Calculated properties

Crystal; Space group; Case; Functional; Remark; Result
intermetallic IrPt₂; -; (101̄0)-oriented slab, ~12 Å thick ({211} of the parent cubic lattice), outermost Pt replaced by Ni; DFT-LDA; -; "density of states within about 0.2 eV of the Fermi level 1.605 states/eV per atom; spin polarisation near the Fermi level -9.92 %; largest spin moment on one atom 0.638 μB"
Ba8RhPt3; R-3m; neutral O interstitial, 24-atom cell, from the pure elements; MS0; doubtful: it includes the strain energy of another functional's geometry; formation energy -3.84 eV
hafnium titanium platinum sulfide HfTiPtS₆; P3m1, No. 156; neutral point defect S_Pt, 36 atoms per supercell, pure elements as reference; DFT-LDA; doubtful: it includes the strain energy of another functional's geometry; formation energy 2.18 eV
silver cadmium aluminum telluride AgCdAlTe₃; Cm, No. 8; (010) facet, t_film = 4.4 Å; HSE06 hybrid DFT; -; ionization potential 5.79 eV
intermetallic NbW₂Mo; Immm, No. 71; -; HISS; -; "density of states within about 0.2 eV of the Fermi level 0.313 states/eV per atom; mean Fermi velocity 8.807 10⁵ m/s"
ScPS4; -; Sn substituting for Sc in a sheet, 1 in 6; HSE06 hybrid DFT; -; substitution energy 5.07 eV
cesium copper gold iodide Cs₂CuAuI₆; I4/mmm, No. 139; (100) facet, t_film = 8.1 Å; HSE06 hybrid DFT; -; calculated band gap 1.83 eV
indium niobium oxide InNbO₄; C2/m, No. 12; point defect Cd_In, 1 in every 6 substituted; DFT (PBEsol); -; substitution energy 3.06 eV